At the PET-MAD-S 1.6 (machine-learned potential) level, CSi5N8 [I-4, no. 82] shows an energy of formation of -0.80 eV per atom.

According to PBE+U, Te2V2O9 [Fdd2, no. 43] has an energy of formation of -1.92 eV per atom.